Calculated properties

Q: What does PBE give for a (100)-oriented surface of titanium monosilicide (space group Cmmm) (14.5 Å film)?
A: The E<sub>vac</sub> − E<sub>F</sub> is 3.83 eV.